DFT results

- CuAu-ordered AlCuSe2, +0.8% [110] uniaxial strain: vdW-DF-cx (remark: doubtful: differences from other cells or methods may come from unequal k-meshes, smearings or other settings; without LO-TO splitting) highest-frequency Γ mode without LO–TO splitting 372 cm-1